r2SCAN gives monoclinic BaB2S4 in P2_1/c (temperature: 300 K) a third- to second-order force ratio F3/F2 in percent at classical thermal displacements of 15, a percentage contribution of four-phonon processes to the scattering of heat-carrying phonons of 7 and a tunnelling contribution as a percentage of thermal conductivity of 10.